DFT results

Q: What does r2SCAN give for Y$_{2}$MgCu$_{2}$ intermetallic [P4/mbm]?
A: The intensity reflection coefficient at 450 nm is 52 %, the intensity reflection coefficient at 550 nm is 54 %, the intensity reflection coefficient at 633 nm is 55 % and the intensity reflection coefficient at 650 nm is 57 %.